Simulation summary

Compound  Space group  Case  Functional  Result
IrN2  P21/c  -  DFT (r2SCAN)  min. optical phonon freq. at Γ (imag. as negative) 176.3 1/cm
ZrNi2P2  I4/mmm  -0.5% biaxial strain in the (100) plane  DFT (r2SCAN)  min. optical phonon freq. at Γ (imag. as negative) 151.1 1/cm
CrB-type CaSi  -  -3% uniaxial strain along [100], other dimensions held  DFT (r2SCAN)  min. optical phonon freq. at Γ (imag. as negative) 164.2 1/cm; e-ph coupling constant 0.238; electron mean free path (EMFP) at 300 K 10.46 nm
Mg2S4SeZn3  No. 160  on the lattice of Mg2Cd3S4Se  DFT (PBEsol)  min. optical phonon freq. at Γ (imag. as negative) 38.65 1/cm
AgAl3CuNiZr3  No. 174  -  DFT (PBEsol)  min. optical phonon freq. at Γ (imag. as negative) 125.2 1/cm
CrCuSe2  No. 160  at 5 GPa  DFT (r2SCAN)  min. optical phonon freq. at Γ (imag. as negative) 84.52 1/cm
As2BRb3  No. 15  +5.4% shear strain between [001] and [010]  DFT (PBEsol)  min. optical phonon freq. at Γ (imag. as negative) 41.82 1/cm; ε_∞ (isotropic average) 4.784; static refractive index n(0) averaged over directions 2.187
Zr2CuGe  P4/mmm  -  HSEsol  min. optical phonon freq. at Γ (imag. as negative) 77.43 1/cm